gaseous SnCl3(NC4H8)⁻, doublet, anion of: trichloro(pyrrolidino)tin by ωB97X-D3(BJ) => largest Cl–Sn–N bond angle 99 °
gaseous SnCl4(py)⁻, doublet, anion of: tetrachloro(pyridine)tin by ωB97X-D3(BJ) => largest Cl–Sn–N bond angle 178 °
gaseous SnCl3(NH2)⁻, doublet, anion of: amidotrichlorotin by ωB97X-D3(BJ) => largest Cl–Sn–N bond angle 105 °